Calculated properties

| Formula | Symmetry | Case | Method | Remark | Result |
|---|---|---|---|---|---|
| Ti5Al2N3 | R-3m | neutral Al antisite on the N site (site 1 of 2), 40-atom cell | GGA-PBEsol | - | density of states N(E) averaged over approximately EF ± 0.4 eV 0.450 states/eV per atom |
| Zr2V3W | R-3m | neutral V-on-W antisite, 24-atom cell | GGA-PBEsol | - | density of states N(E) averaged over approximately EF ± 0.4 eV 1.523 states/eV per atom |
| CoPdO3 | R-3 | - | GGA-PBEsol | - | density of states N(E) averaged over approximately EF ± 0.4 eV 0.655 states/eV per atom |
| L12 Pt3In | Pm-3m | - | HSE12 | - | density of states N(E) averaged over approximately EF ± 0.4 eV 0.516 states/eV per atom |
| ordered PtS0.2Se1.8 | P3m1 | neutral Se vacancy (site 2 of 9), 60-atom cell | r²SCAN | - | density of states N(E) averaged over approximately EF ± 0.4 eV 0.220 states/eV per atom |
| Zr2O | P-3m1 | neutral O self-interstitial, 27-atom cell | r²SCAN | - | density of states N(E) averaged over approximately EF ± 0.4 eV 0.347 states/eV per atom |
| Pt2Se3Te | Pm | Bi substituting for Te, 1 in 4 | r2SCAN+D3(BJ) | - | density of states N(E) averaged over approximately EF ± 0.4 eV 0.231 states/eV per atom |
| PdAsS | P213 | P-for-S substitution, 1 in 8 | HSE | - | density of states N(E) averaged over approximately EF ± 0.4 eV 0.337 states/eV per atom |
| Pt7ZnSi2 | I4/mmm | neutral Si self-interstitial, 30-atom cell | optB88-vdW | - | density of states N(E) averaged over approximately EF ± 0.4 eV 0.379 states/eV per atom |
| Ba2Au3Zn4Sn | C222 | Ag-for-Zn substitution (site 2 of 3), 1 in 12 | rev-vdW-DF2 | - | density of states N(E) averaged over approximately EF ± 0.4 eV 0.491 states/eV per atom |
| RuNi2Ga3 | P4/mmm | Al substituting for Ni, 1 in 8 | r²SCAN | - | density of states N(E) averaged over approximately EF ± 0.4 eV 0.387 states/eV per atom |
| Ge5SnSiC | Cm | - | r²SCAN | - | density of states N(E) averaged over approximately EF ± 0.4 eV 0.122 states/eV per atom; ΔE_mix vs. Cmm2 Ge5Si2C and Cmm2 Ge5Sn2C 16.28 meV atom⁻¹ |
| Nb3S4 | P63/m | Br-for-S substitution (6-fold site), 4.17% Br | GGA-PBEsol | - | density of states N(E) averaged over approximately EF ± 0.4 eV 0.399 states/eV per atom |
| Y2MnPt3Si4 | P-4m2 | Mo-for-Mn substitution, 1 in 4 | HSE | - | density of states N(E) averaged over approximately EF ± 0.4 eV 0.302 states/eV per atom; near-EF spin polarization 2.12 %; total magnetic moment per cell 11.09 μB; largest on-site spin moment 4.077 μB |
| Mn2Ni5Ge | Pbam | Zn-for-Ni substitution (site 3 of 3), 1 in 20 | DFT-LDA | - | density of states N(E) averaged over approximately EF ± 0.4 eV 0.708 states/eV per atom; near-EF spin polarization -22.95 %; total magnetic moment per cell 36.97 μB; largest on-site spin moment 3.266 μB |
| SrHfB2C2 | P-3m1 | neutral C vacancy, 24-atom cell | GGA-PBEsol | - | density of states N(E) averaged over approximately EF ± 0.4 eV 0.280 states/eV per atom |
| Zr3MnAl3Si2 | P-62m | neutral Zr vacancy, 27-atom cell | HSE | - | density of states N(E) averaged over approximately EF ± 0.4 eV 0.395 states/eV per atom; near-EF spin polarization -8.22 %; total magnetic moment per cell 6.38 μB; largest on-site spin moment 3.458 μB |
| Nb3B4 | C2/m | Zr-for-Nb substitution (7-fold site), 1 in 15 | GGA-PBEsol | - | density of states N(E) averaged over approximately EF ± 0.4 eV 0.285 states/eV per atom |
| Ag2In | P-62m | Cd-for-In substitution (site 1 of 2), 16.7% Cd | HSE03 | doubtful: the k-mesh, or the interpolation on it, may be too coarse | density of states N(E) averaged over approximately EF ± 0.4 eV 0.211 states/eV per atom |
| Nb2Cr3Si | P63/mmc | - | r²SCAN | - | density of states N(E) averaged over approximately EF ± 0.4 eV 0.516 states/eV per atom |
| Mo4Al3 | I4/mmm | Fe substituting for Mo (next to 6 Al and 8 Mo), 1 in 20 | GGA-PBEsol | - | density of states N(E) averaged over approximately EF ± 0.4 eV 0.571 states/eV per atom |
| Hf4Zn2In5 | P2/m | - | r2SCAN+SOC | - | density of states N(E) averaged over approximately EF ± 0.4 eV 0.359 states/eV per atom |
| TiNb2Sb | P42/mmc | - | r²SCAN | - | density of states N(E) averaged over approximately EF ± 0.4 eV 1.013 states/eV per atom |
| TiTa2B4 | Immm | Nb-for-Ta substitution, 1 in 10 | AM05 | - | density of states N(E) averaged over approximately EF ± 0.4 eV 0.193 states/eV per atom |
| ordered YTe0.5Se0.5 | R3m | Cl-for-Se substitution, 1 in 7 | r2SCAN+D3(BJ)+SOC | - | density of states N(E) averaged over approximately EF ± 0.4 eV 0.455 states/eV per atom |
| α-Ta2C | P-3m1 | Gd substituting for Ta, 1 in 18 | HISS | - | density of states N(E) averaged over approximately EF ± 0.4 eV 0.210 states/eV per atom; near-EF spin polarization -9.99 %; total magnetic moment per cell 7.713 μB; largest on-site spin moment 6.931 μB |
| BaCaLa | P4/nmm | - | HSE12s | - | density of states N(E) averaged over approximately EF ± 0.4 eV 1.242 states/eV per atom |
| Ba7LaBi2Se4 | P1 | far pair | r2SCAN+SOC | - | density of states N(E) averaged over approximately EF ± 0.4 eV 0.699 states/eV per atom |
| BaNi2Cu3 | Cmcm | Mn-for-Ni substitution, 1 in 8 | HSE | - | density of states N(E) averaged over approximately EF ± 0.4 eV 0.255 states/eV per atom; near-EF spin polarization 6.21 %; total magnetic moment per cell 8.497 μB; largest on-site spin moment 4.175 μB |
| LaZn5Ga7 | C2 | neutral Zn vacancy (next to 6 Ga and 4 Zn), 26-atom cell | vdW-DF2 | - | density of states N(E) averaged over approximately EF ± 0.4 eV 0.369 states/eV per atom |
| CuFeCoGe2 | P2/c | - | HSEsol | - | density of states N(E) averaged over approximately EF ± 0.4 eV 0.281 states/eV per atom |
| TaW4N5 | Cm | Mo-for-W substitution (site 1 of 2), 1 in 12 | HSE | doubtful: the cell isn't fully relaxed | density of states N(E) averaged over approximately EF ± 0.4 eV 0.370 states/eV per atom |